1. Al2 Mo1 (P4/mmm): GGA-PBE lowest optical phonon frequency at Γ (imaginary shown as negative) 153.9 cm-1
2. KCu4O3 (P4/mmm): MACE-MPA-0 (machine-learned potential) lowest optical phonon frequency at Γ (imaginary shown as negative) -167.9 cm-1
3. ordered Sn0.25Ge0.75 (P-3m1), +3% biaxial strain parallel to (0001): GGA-PBE lowest optical phonon frequency at Γ (imaginary shown as negative) 37.24 cm-1
4. rock-salt ZrN (Fm-3m), +2.4% biaxial strain in the (001) plane, other dimensions held: PET-OMAD-S (machine-learned potential) lowest optical phonon frequency at Γ (imaginary shown as negative) 437.8 cm-1
5. Ag2 Al1 Cu1 (P3m1): MACE-MPA-0 (machine-learned potential) lowest optical phonon frequency at Γ (imaginary shown as negative) 54.72 cm-1
6. magnesium germanium nitride (R-3m), +1.6% [0001] uniaxial strain: GGA-PBE lowest optical phonon frequency at Γ (imaginary shown as negative) 194.6 cm-1, average high-frequency dielectric constant 6.453, n_∞ (orientational average) 2.540, optical anisotropy Δn (n_e − n_o) -0.200
7. cadmium telluride, -1.6% [001] uniaxial strain: r²SCAN lowest optical phonon frequency at Γ (imaginary shown as negative) 135.7 cm-1
8. ordered Sn0.5Ge0.5O2 (Cmmm), at 2.5 GPa: GGA-PBE lowest optical phonon frequency at Γ (imaginary shown as negative) 110.7 cm-1
9. Hf1 O8 Sn1 Zn4 (P2/m): MACE-MPA-0 (machine-learned potential) lowest optical phonon frequency at Γ (imaginary shown as negative) 47.83 cm-1
10. InScZnO4 (R3m): GGA-PBEsol lowest optical phonon frequency at Γ (imaginary shown as negative) 79.27 cm-1, average high-frequency dielectric constant 4.652, n_∞ (orientational average) 2.157
11. Au1 Sn3 (Fm-3m): PBE+D3(BJ) lowest optical phonon frequency at Γ (imaginary shown as negative) 53.79 cm-1
12. InAl5N6 (R32): GGA-PBE lowest optical phonon frequency at Γ (imaginary shown as negative) -239.9 cm-1, average high-frequency dielectric constant 5.206, n_∞ (orientational average) 2.282, optical anisotropy Δn (n_e − n_o) 0.178